gaseous BCl2(iPr-amd)⁻, doublet, anion of: dichloro(N,N'-diisopropylacetamidinato)borane
functional: ωB97X-D3(BJ)
Hirshfeld charge on the B atom: 0.12 e
least positive Hirshfeld charge on one Cl atom: -0.25 e
most positive Hirshfeld charge on one Cl atom: -0.23 e
Hirshfeld charge on the N,N'-diisopropylacetamidinato ligand: -0.64 e
Hirshfeld spin population on the B atom: 0.03
lowest Hirshfeld spin population on one Cl atom: 0.01

amorphous oxide of In and Zn in the atomic ratio 2:1, 9 non-hydroxyl O atoms (those within 4 Å of the defect) at interstitial H (charge -1; as a hydroxyl; nearest metals Zn at 2.1 Å, Zn at 2.4 Å, In at 2.7 Å, In at 2.8 Å and In at 2.9 Å)
functional: DFT (r2SCAN)
remark: not checked against measurements; a learned potential made the glass; it may ionize in a larger cell; metals trap two of the electrons, and in HSE06 such forms are almost never as stable as charge +1; without the cell's charged background, about 0.2 eV higher per unit of positive charge
mean initial-state O 1s binding-energy shift (relative to the same atoms without the defect): 0.05 eV

gas-phase dissociative electron attachment e⁻ + ScCl2(NHtBu) → ScCl(NHtBu) + Cl⁻
functional: PBE0-D3(BJ)//ωB97X-D3(BJ)
remark: not checked against measurements
thermochemical threshold energy at 0 K: 1.77 eV

elementary step *CH3C(CH3)NCH → *CH3C(CH2)NCH + *H on the Ni/Si-terminated (010) facet of NiSi in the cell setting with b < a < c
functional: optB88-vdW//rev-vdW-DF2
remark: not checked against measurements
reaction energy (each species adsorbed separately): -0.23 eV

Rh(CH2CHCH2)(CO)2* dissociation to Rh(CH2CHCH)(CO)2* and H* on the Al/Rh-terminated RhAl(110) surface at a preadsorbed Al coverage of 15.8 nm⁻², surface cell area 1.01 nm²
functional: optB88-vdW//rev-vdW-DF2
remark: the same calculation in rev-vdW-DF2 missed its lab check on clean surfaces' barriers; the surface itself rearranges
activation barrier from the adsorbed reactant: 1.99 eV
energy of the transition state relative to the gas-phase reactant: -0.28 eV

alpha-gallium nitride, complex formed by Be on the Ga site and Mg on the Ga site, μ_tot(q = -1) = 1 μB, μ_tot(q = -2) = 0 μB
functional: hybrid DFT (HSE06)
remark: the pair isn't bound at some charges
mass-weighted displacement ΔQ between the charge states (-1/-2): 1.43 amu^½ Å
largest displacement of an atom between the charge states (-1/-2): 0.12 Å

4H-silicon carbide, Au on the Si site, 4H polytype, charge -2, spin 1/2, on the hexagonal site of Si, about Cs symmetry, nucleus: Si with 4 C at 1.80 to 1.90 Å, 3.12 Å from the atom with the most spin, mean of 2 alike
functional: r2SCAN on HSE06 geometries
remark: the isotropic part lacks core polarization
isotropic ²⁹Si hyperfine coupling a: -10.5 MHz
axial ²⁹Si hyperfine coupling b (A∥ = a + 2b): -0.79 MHz

monoclinic hafnium oxide, complex formed by Ba on the Hf site and W on the Hf site, charge 0, atom: Ba with 8 O at 2.37 to 3.26 Å, part of the defect
functional: PBEsol ΔSCF on r2SCAN geometries
remark: such values missed their lab check, which had only other elements
core-level Ba 3d binding-energy shift (relative to Ba on Hf's site at charge -2): 0.66 eV